Crystal & Case & Method & Remark & Result \\
\hline
silicon (100) surface, initially bare with p(2×2) buckled dimers, after adsorption of 1.7 × 10¹⁴ HCl molecules/cm² & reaction HCl(g) → HCl(surface, split or whole), 1.18 nm² supercell & r²SCAN+rVV10 & this method missed its lab check on metals & mean reaction energy (from zero up to this coverage) -2.96 eV; mean reaction energy (from 0.8 per nm² up to this coverage) -2.99 eV \\
bare HfO$_{2}$(001) (monoclinic, rearranged, 5.7 O replaced per nm², 2 Br added per O removed) & reaction O(surface) + 2 HBr(g) → 2 Br(surface) + H2O(g), 1.05 nm² supercell & r²SCAN+rVV10 & not checked against measurements; a rebuilt layer, which a real surface needn't reach & mean reaction energy (from zero up to this coverage) -1.26 eV; mean reaction energy (from 2.8 per nm² up to this coverage) -0.55 eV \\
reconstructed, F-bearing fluorinated wurtzite ZnO(10$\bar{1}$0) after substitution of F for O (4.5 O sites per nm², 2 F per site) & reaction O(surface) + F2(g) → 2 F(surface) + 1/2 O2(g), 1.34 nm² supercell & RPBE//r²SCAN+rVV10 & not checked against measurements; a rebuilt layer, which a real surface needn't reach & mean reaction energy (from zero up to this coverage) -3.65 eV \\
clean Ag(111) surface after uptake of 3.5 I atoms/nm² & reaction 1/2 I2(g) → I(surface), 0.86 nm² supercell & RPBE//r²SCAN+rVV10 & r2SCAN+rVV10 missed its lab check & mean reaction energy (from zero up to this coverage) -1.01 eV; mean reaction energy (from 1.2 per nm² up to this coverage) -1.06 eV \\
initially bare Si0.5Ge0.5(100), with buckled dimers (p(2×2)), after adsorbing 1.6 F per nm² & reaction 1/2 F2(g) → F(surface), 1.23 nm² supercell & r²SCAN+rVV10 & this method missed its lab check on metals; one random arrangement of the alloy & mean reaction energy (from zero up to this coverage) -4.62 eV \\
F/Ge(100), coverage 15.6 F nm⁻², adsorbed on the clean p(2×2) buckled-dimer reconstruction & reaction 1/2 F2(g) → F(surface), 1.28 nm² supercell & HSE06//r²SCAN+rVV10 & r2SCAN+rVV10 missed its lab check on metals; a rebuilt layer, which a real surface needn't reach & mean reaction energy (from zero up to this coverage) -3.36 eV; mean reaction energy (from 12.5 per nm² up to this coverage) -3.10 eV \\
clean Ru(0001) surface after uptake of 23.8 H atoms/nm² & reaction 1/2 H2(g) → H(surface), 0.76 nm² supercell & r²SCAN+rVV10 & this method missed its lab check & mean reaction energy (from zero up to this coverage) -0.35 eV; mean reaction energy (from 15.9 per nm² up to this coverage) 0.29 eV \\
clean Pd(110) surface after uptake of 1.2 Cl atoms/nm² & reaction HCl(g) → Cl(surface) + 1/2 H2(g), 0.86 nm² supercell & r²SCAN+rVV10 & this method missed its lab check; its electronic state is in doubt; r2SCAN+rVV10's magnetism here may be an artefact & mean reaction energy (from zero up to this coverage) -1.25 eV \\
clean Al(111) surface after uptake of 3.6 F atoms/nm² & reaction 1/2 F2(g) → F(surface), 0.83 nm² supercell & rev-vdW-DF2//r²SCAN+rVV10 & r2SCAN+rVV10 missed its lab check; a rebuilt layer, which a real surface needn't reach & mean reaction energy (from zero up to this coverage) -4.24 eV; mean reaction energy (from 1.2 per nm² up to this coverage) -4.31 eV \\
initially unpassivated, dimerized diamond (100) in the symmetric (2×1) structure, after adsorbing 2.0 hydrogen atoms per nm² & reaction 1/2 H2(g) → H(surface), 1.01 nm² supercell & RPBE//r²SCAN+rVV10 & r2SCAN+rVV10 missed its lab check on metals; r2SCAN+rVV10's magnetism here may be an artefact & mean reaction energy (from zero up to this coverage) -1.88 eV \\
1L-MoS$_{2}$ after adsorption of 2.9 H/nm² & reaction H(g) → H(surface), 1.40 nm² supercell & r²SCAN+rVV10 & not checked against measurements & mean reaction energy (from zero up to this coverage) -0.84 eV \\
clean W(110) surface after uptake of 3.5 F atoms/nm² & reaction F(g) → F(surface), 0.85 nm² supercell & r²SCAN+rVV10 & this method missed its lab check & mean reaction energy (from zero up to this coverage) -5.06 eV \\
initially bare NiSi(010), in the setting Pnma, whose b is the shortest axis, after adsorbing 10.6 Cl per nm² & reaction Cl(g) → Cl(surface), 1.13 nm² cell & rev-vdW-DF2//r²SCAN+rVV10 & not checked against measurements; a rebuilt layer, which a real surface needn't reach; the starting surface has a lower form & mean reaction energy (from zero up to this coverage) -3.27 eV \\
initially bare C-type (bixbyite) Y$_{2}$O$_{3}$(111) after HF adsorption to a surface coverage of 1.5 per square nanometer & reaction HF(g) → HF(surface, split or whole), 1.94 nm² supercell & HSE06//r²SCAN+rVV10 & not checked against measurements & mean reaction energy (from zero up to this coverage) -2.71 eV; mean reaction energy (from 0.5 per nm² up to this coverage) -2.67 eV \\
NH$_{2}$/NH$_{3}$-terminated AlN(0001) (3:1, one ligand on every top Al) after NH$_{2}$-to-F exchange at 1.0 sites/nm² & reaction NH2(surface) + HF(g) → F(surface) + NH3(g), 1.00 nm² supercell & RPBE//r²SCAN+rVV10 & not checked against measurements; the polar slab has an unscreened field & mean reaction energy (from zero up to this coverage) -1.93 eV \\
clean Cu(110) surface after uptake of 8.4 Cl atoms/nm² & reaction HCl(g) → Cl(surface) + 1/2 H2(g), 0.72 nm² supercell & rev-vdW-DF2//r²SCAN+rVV10 & r2SCAN+rVV10 missed its lab check & mean reaction energy (from zero up to this coverage) -1.12 eV \\
hydroxylated anatase TiO$_{2}$(001) with 4.7 × 10¹⁴ terminal OH cm⁻² and 3.1 × 10¹⁴ adsorbed HCl cm⁻² & reaction HCl(g) → HCl(surface, split or whole), 1.28 nm² supercell & rev-vdW-DF2//r²SCAN+rVV10 & not checked against measurements & mean reaction energy (from zero up to this coverage) -0.93 eV; mean reaction energy (from 1.6 per nm² up to this coverage) -0.94 eV \\
NiAl (110) surface, bare before adsorption, with 1.1 × 10¹⁴ I atoms/cm² adsorbed & reaction 1/2 I2(g) → I(surface), 0.92 nm² supercell & rev-vdW-DF2//r²SCAN+rVV10 & r2SCAN+rVV10 missed its lab check & mean reaction energy (from zero up to this coverage) -1.57 eV \\
4H-SiC(0001), with one H on each top Si atom, after adsorbing 6.1 HCl per nm² & reaction HCl(g) → HCl(surface, split or whole), 0.98 nm² supercell & HSE06//r²SCAN+rVV10 & r2SCAN+rVV10 missed its lab check on metals; a rebuilt layer, which a real surface needn't reach; on the hexagonally stacked one of this polytype's two terraces & mean reaction energy (from zero up to this coverage) -0.25 eV; mean reaction energy (from 4.1 per nm² up to this coverage) 0.02 eV \\
clean Pt(111) surface after uptake of 22.5 O atoms/nm² & reaction O(g) → O(surface), 0.80 nm² supercell & RPBE//r²SCAN+rVV10 & r2SCAN+rVV10 missed its lab check; a rebuilt layer, which a real surface needn't reach; r2SCAN+rVV10's magnetism here may be an artefact & mean reaction energy (from zero up to this coverage) -3.34 eV \\
clean Ir(111) surface after uptake of 5.2 Br atoms/nm² & reaction 1/2 Br2(g) → Br(surface), 0.76 nm² supercell & RPBE//r²SCAN+rVV10 & r2SCAN+rVV10 missed its lab check & mean reaction energy (from zero up to this coverage) -1.12 eV; mean reaction energy (from 3.9 per nm² up to this coverage) -1.03 eV \\
rearranged form of fluorinated β-Ga2O3(010), with terminal F and bridging F, after replacing 2.2 O per nm² by 2 F each & reaction O(surface) + 2 HF(g) → 2 F(surface) + H2O(g), 1.37 nm² supercell & HSE06//r²SCAN+rVV10 & not checked against measurements; a rebuilt layer, which a real surface needn't reach & mean reaction energy (from zero up to this coverage) -0.79 eV; mean reaction energy (from 1.5 per nm² up to this coverage) -0.74 eV \\
structurally rearranged amorphous SiO$_{2}$ carrying free OH groups after adsorbing 2.8 HCl molecules per square nanometer & reaction HCl(g) → HCl(surface, split or whole), 1.45 nm² supercell & r²SCAN+rVV10 & not checked against measurements; a rebuilt layer, which a real surface needn't reach; its edge-sharing tetrahedra may be unusually reactive; one patch of a glass that a learned potential made & mean reaction energy (from zero up to this coverage) -1.07 eV; mean reaction energy (from 1.4 per nm² up to this coverage) -0.72 eV \\
TiN (100) surface, bare before adsorption, with 5.6 × 10¹⁴ F atoms/cm² adsorbed & reaction F(g) → F(surface), 0.71 nm² supercell & RPBE//r²SCAN+rVV10 & not checked against measurements & mean reaction energy (from zero up to this coverage) -4.98 eV \\